[PBEsol0] GeSiO4 (space group P2): computed E_g^dir = 6.835 eV
[PET-OMAD-S (machine-learned potential)] Ge11C3 (space group Cm): atomic volume = 17.4 Å3/atom